At the DFT (r2SCAN) level, a La-on-In substitution (LaIn) in ZnInGaO₄ (R3m) shows a distance from the La atom to its nearest neighbour, O (charge 0) of 2.37 Å and a displacement of the La atom from the lattice site (charge 0) of 0.00 Å.
According to RPBE//r2SCAN+rVV10, the reaction O-MoCl4* + N2H4 → O-MoCl3(NHNH2)* + HCl (co-reactant's ligand exchange; following O-H* + MoCl5 → O-MoCl4* + HCl; the grafted Mo is bonded to one O of the surface) on silanol-terminated SiO₂(101) in the α-cristobalite structure, αOH = 4.9 OH/nm² (single silanols only) (1.63 nm² slab cell) (remark: r2SCAN+rVV10 missed its lab check on barriers; a lower path may exist) has an activation barrier (from the adsorbed state) of 1.45 eV, a transition-state energy (relative to the separated reactants) of 0.68 eV and a reverse barrier (from the adsorbed products) of 0.68 eV.
At the transition-state theory on r2SCAN+rVV10 level, trichloro(cyclopentadienyl)hafnium adsorbed on amorphous Ta2O5 with 4.7 OH per nm² (1.27 nm² cell) (remark: not checked against measurements; includes a surface proton's move; one patch of a glass that a learned potential made; the slab has a lower form) shows a Arrhenius activation energy of molecular desorption (250 °C) of 1.93 eV, a log10 of the prefactor of molecular desorption in s⁻¹ (250 °C) of 18.8, a log10 of the rate constant of molecular desorption in s⁻¹ (150 °C) of -4.2, a log10 of the rate constant of molecular desorption in s⁻¹ (250 °C) of 0.3, a log10 of the rate constant of molecular desorption in s⁻¹ (350 °C) of 3.2 and a log10 of the rate constant of molecular desorption in s⁻¹ (450 °C) of 5.3.
At the RPBE on r2SCAN+rVV10 geometries level, the Ru/o-Hf₀.₅Zr₀.₅O₂/Ru stack in short circuit ((111)-oriented Pca2_1 film, (0001)-oriented metal) (6 cation planes thick, ordered alloy, hcp Ru strained to fit the film, abrupt single-domain model, polarization counted from cubic fluorite, with Y in place of all the outermost cations and 1/2 O removed for each outermost cation at its top interface, polarized away from the top interface) (remark: the same calculation in HSE06 missed its lab check) shows an electron barrier (interface that the polarization points away from) of 2.30 eV, an electron barrier (interface that the polarization points toward) of 1.78 eV, a hole barrier (interface that the polarization points away from) of 1.82 eV and a hole barrier (interface that the polarization points toward) of 2.34 eV.
At the RPBE on r2SCAN geometries level, a Co-on-Ta substitution (CoTa) in TaB₂ (P6/mmm) (remark: not checked against measurements) shows a solution energy (against bulk Co and bulk Ta) of 0.89 eV.
According to PBEsol ΔSCF on r2SCAN geometries, N on O's site next to Sn on Zn's site in wurtzite ZnO (P63mc) (charge +1, atom: O with 1 Sn at 2.00 Å and 3 Zn at 2.03 to 2.08 Å, 2.0 Å from the defect) (remark: such values missed their lab check) has a core-level O 1s binding-energy shift (relative to the perfect crystal) of 1.06 eV.
At the DD-r2SCAN level, a substitutional Tc impurity at the Ga site in β-gallium oxide (gallium site having 4 oxygen neighbours, mean distance 1.84 Å, excess of spin-up over spin-down worth 1 μB at charge +3 and 2 μB at charge +2, charge +2 relaxed to a metastable form) (remark: such values missed their lab check) shows an emission width at 0 K (electron capture at charge +3) of 0.58 eV.
According to CCSD(T)//ωB97X-D3(BJ), the homogeneous gas reaction in which ZrCl₄ and SiH(CH₃)₃ swap ligands to yield ZrHCl₃ and SiCl(CH₃)₃ (remark: not checked against measurements; its basis overbinds saddles with such heavy atoms, so the barrier is probably too low) has an activation enthalpy at 298 K (from separated reactants, singlet path) of 93.8 kJ/mol.
According to HSE06-D3(BJ)//r2SCAN+rVV10 with a CCSD(T) cluster correction, the reaction SiH2* → Si* + H2(g) (elimination from an adsorbed fragment; the group's H leaves with one of its own H atoms) bridging the two atoms of one dimer (Ge and Ge) on otherwise H-terminated Ge(001)-(2×1) (2.56 nm² slab cell) (remark: not checked against measurements; a higher saddle may lie on the way; the saddle covers only part of the step) has an activation barrier of 1.84 eV and a reverse barrier (from the adsorbed products) of 0.51 eV.
At the CCSD(T)//ωB97X-D3(BJ) level, the formation of the SnClBr₂⁺/Cl⁻ ion pair in electron collisions with free SnCl₂Br₂ molecules (remark: not checked against measurements) shows a thermochemical threshold energy at 0 K of 8.36 eV.
According to ωB97X-D3(BJ), gaseous TiCpH3⁻ (doublet, anion of: (cyclopentadienyl)trihydridotitanium) has a lowest Hirshfeld spin population on one lone H on the central Ti of 0.00 and a highest Hirshfeld spin population on one lone H on the central Ti of 0.01.
According to B2GP-PLYP-D3(BJ)//ωB97X-D3(BJ), gas-phase Ni(CO)₂(PH₃)⁺ production via e⁻ + Ni(CO)₃(PH₃) → Ni(CO)₂(PH₃)⁺ + CO + 2e⁻ (remark: not checked against measurements; the double hybrid and the other functionals disagree) has a thermochemical threshold energy at 0 K of 10.51 eV.
At the LAK on r2SCAN geometries level, 4H-SiC (P63mc) with Al on 1.56% of the C sites (7.6×10²⁰ cm⁻³) (periodic array of neutral dopants, site beside 4 Si (hexagonal), at the undoped r2SCAN lattice, site symmetry 3m, no spin-orbit coupling) (remark: not checked against measurements; another form is close in energy, and other methods may prefer it) shows a band velocity relative to the undoped band's (corrected for the array's band folding, valence band, at the level that one hole per dopant would reach) of 0.92, a spectral weight kept by the unfolded band (valence band, at the level that one hole per dopant would reach) of 81 %, a share of the band on Al (valence band, at the level that one hole per dopant would reach) of 0.3 % and a share of the band on the replaced atom before doping (valence band, at the level that one hole per dopant would reach) of 1.2 %.
At the transition-state theory on optB88-vdW//r2SCAN+rVV10 level, the reaction RuCp2 → C10H9Ru* + H* (by C-H scission; RuCp2 = bis(cyclopentadienyl)ruthenium) at a full inhibitor layer of ethanol (bound by EtOH → C2H5O* + ½ H2; 4.7 per nm²) on clean Cu(111) surface (cell footprint 1.48 nm², gas pressure set to 10 Pa) (remark: not checked against measurements; an unconfirmed saddle; assumes that the H is carried off; the inhibitors move aside, over an unknown barrier; with estimated vibrations) shows a log10 of the net rate per site in s⁻¹, ignoring competing reactions (150 °C) of -12.5, a log10 of the net rate per site in s⁻¹, ignoring competing reactions (250 °C) of -10.1 and a log10 of the net rate per site in s⁻¹, ignoring competing reactions (350 °C) of -8.4.
According to DFT (r2SCAN), a Si-on-Hf substitution paired with a Si-on-Hf substitution (SiHf–SiHf) in HfZrO₄ (Pc) (polar orthorhombic phase, Hf and Zr in alternate (001) planes, charge 0, atom: Si with 5 O at 1.71 to 1.86 Å, part of the defect) has a Bader charge of Si (ground state) of 3.19 e.
According to PBEsol at r2SCAN's lattice, Li in an interstitial position paired with a Si-on-Hf substitution (Liᵢ–Si_{Hf}) in monoclinic HfO₂ (P2₁/c) (defect charge -1, C1 point symmetry) has a mean distance from Si to 2 O neighbours (for the defect's Si) of 1.720 Å and a mean distance from Li to 2 O neighbours (for the defect's Li) of 1.939 Å.
At the PBEsol ΔSCF on r2SCAN+rVV10 geometries level, an O atom (bonded to 2 H, and to Si of the surface) of intact adsorbed H2O on bare NiSi(010), in the setting Pnma, whose b is the shortest axis (coverage 0.89 per nm²) (remark: not checked against measurements; the thin slab distorts; the surface is metastable, as it has a lower form) shows a core-level O 1s binding-energy shift (relative to O bonded to 2 H in gaseous H2O, after adding the adsorbate-free surface's work function) of -0.99 eV.
According to r2SCAN+rVV10, an O atom (in Cl2MoO; bonded to Mo, and to 2 Co of the surface) of reacted MoOCl4 (split into Cl2MoO (on Co) and 2 × Cl (on Co)) on clean Co(0001) surface (adsorbed at a surface density of 1.19 × 10¹⁴ per cm²) (remark: other products may be lower) has a bond length O-Mo of 1.81 Å, a shortest bond length O-Co (to the surface) of 2.03 Å, a longest bond length O-Co (to the surface) of 2.05 Å and a height above the adsorbate-free surface's top heavy atom of 1.7 Å.
At the r2SCAN ΔSCF on r2SCAN+rVV10 geometries level, a C atom (in C2H5; bonded to 2 H and C, and to 3 Ru of the surface) of reacted GaEt3 (split into C2H5Ga (on Ru) and 2 × C2H5 (on Ru)) on clean Ru(0001) surface (adsorbed at a surface density of 0.99 × 10¹⁴ per cm²) (remark: its lab check passed, but had no case like this; other products may be lower) shows a core-level C 1s binding energy (from the Fermi level, calibrated to one measured line) of 284.46 eV.
At the r2SCAN+rVV10 level, the reaction B-N + H2 → B-H + H-N of one molecule with one B-N bond in a-SiBCN (8 at.% H, Si₂₈B₂₄N₅₄C₈H₁₀ supercell) (at a 1.46 Å bond chosen as representative, where the B under attack is bound to 2 N and 1 C and the departing N to 2 B and 1 Si, that N having back bonds at 113° and 137° to the bond) (remark: the glass is a bond-switching model; this glass's gap and easiest reactions may be those of defects) shows a zero-point correction to the energy of the molecule beside the bond before it reacts (relative to the free gas and the empty glass) of 0.05 eV and a zero-point correction to the reaction energy (from the free gas and the empty glass) of 0.30 eV.
At the HSE06 on r2SCAN geometries level, an In atom (bonded to 5 O; 3.02 Å from the defect) at an O vacancy holding two H (charge +2; as one H on metal and a hydroxyl; the missing O was bonded to 4 In; nearest metals In at 2.0 Å, In at 2.2 Å, In at 2.3 Å, In at 2.5 Å and Ga at 3.5 Å) in amorphous In-Ga-Zn oxide (In:Ga:Zn = 3:1:2) (remark: such values missed their lab check, which had only other elements; a learned potential made the glass; includes a lasting rearrangement of the glass; the sign means little, as η is near 1) shows a quadrupole coupling C_Q of ¹¹⁵In of 141 MHz.
At the hybrid DFT (HSE06) level, H in an interstitial position paired with an O vacancy (Hᵢ–V_{O}) in α-quartz GeO₂ (lowest-energy structure taken separately for each charge) (remark: not checked against measurements) shows a lowest principal value of the elastic dipole (positive if it expands the crystal) (charge -1, Fermi level at the valence band top) of -8.8 eV, a middle principal value of the elastic dipole (positive if it expands the crystal) (charge -1, Fermi level at the valence band top) of -1.0 eV and a highest principal value of the elastic dipole (positive if it expands the crystal) (charge -1, Fermi level at the valence band top) of -0.7 eV.
At the DFT-LDA level, wurtzite AlN ((0001) film at +2% biaxial strain, uniform polarization reversal through the layered hexagonal structure) (remark: not checked against measurements) shows a switching barrier of 252.0 meV per formula unit.
According to DFT (r2SCAN), V substituting for Mo at the (112) coherent twin boundary in Mo (Im3̄m) (remark: not checked against measurements) has a segregation energy (on the site nearest the fault plane, negative if bound) of 0.139 eV and a segregation energy (on the lowest site near the fault, negative if bound) of 0.084 eV.